strontium lead oxide (Sr₃Pb₅O₈) (I4mm) | r²SCAN | calculated min. direct gap 2.515 eV
tungsten niobium carbide (W₂Nb₂C₃) (C2/m) | LDA (VWN) | calculated VBM–CBM gap 0.00 eV
CHo₂N₂O₂ (P3̄m1), at 10 GPa | HSE | total magnetic moment per atom 1.14 μ_B/atom
Fe3B (Pnma), +2% biaxial strain in the (010) plane, other dimensions held | r²SCAN | mean density of states in a window of roughly ±0.4 eV centred on EF 0.496 states/eV per atom | spin polarisation near the Fermi level -41.02 % | highest spin magnetic moment among all atomic sites 2.824 μ_B